First-principles data

r2SCANh run on IrKS2 (#166), neutral vacancy on the S sublattice, S-rich limit finished: formation energy = 3.4 eV
DFT-r2SCAN run on Y3NiSi3 (Imm2) finished: volume = 20 Å³ per atom
r2SCANh run on Sr16Ge7RuO32 (#1) finished: density = 5.02 g/cm³
DFT-r2SCAN run on SnHf3 (#139), H interstitial finished: binding energy of one added H atom = 0.47 eV, volume that one added H atom takes up = 0.5 Å³, change of the cell's net moment with one H atom added = 0.00 μB
DFT-r2SCAN run on CuScSi (#189) finished: elongation of the equilibrium shape = 1.02, flatness of the equilibrium shape = 1, share of the equilibrium shape on its main form of face = 51 %, mean surface energy of the equilibrium shape = 1.687 J/m², formation energy of a 5 nm particle = -0.491 eV per atom, sphericity of the equilibrium shape = 0.95
r2SCAN+rVV10 run on Ba3OsN3 (P63/m) finished: density-of-states mass of the electrons = 4.46 mₑ, density-of-states mass of the holes = 5.97 mₑ, electrons' least distance to the next band, among the states near their edge = 0.03 eV, electron mass in the lightest direction = 0.70 mₑ, electrons' distance to the next band at their edge = 0.21 eV, hole mass in the heaviest direction = 14.13 mₑ
r2SCAN+rVV10 run on ecandrewsite (TiZnO3) finished: surface energy of the lowest termination of the easiest face = 0.95 J/m²
r2SCAN+rVV10 run on PtPdTe3 (0001) (#166) finished: surface energy = 0.3 J/m²
DFT-r2SCAN run on Zn2SeS (I-42d) finished: density = 4.76 g/cm³, energy above competing phases = 6 meV/atom, cohesive energy = 3.01 eV/atom
DFT-r2SCAN run on AlTi4N3 (P63/mmc), face: (0 0 1), rich: N finished: surface energy of the lowest termination of (001) at the N-rich limit = 1.94 J/m², work function of the lowest termination of (001) at the N-rich limit = 4.04 eV
DFT-r2SCAN run on D8m W5Si3 finished: shear modulus = 137 GPa, Young's modulus = 354 GPa
HSE06 with spin-orbit coupling run on Tl5Nb2S4Cl9 (Immm) finished: excess of the least direct gap over the band gap by HSE06 with spin-orbit coupling = 0.00 eV, narrowing of HSE06's band gap by spin-orbit coupling = 0.02 eV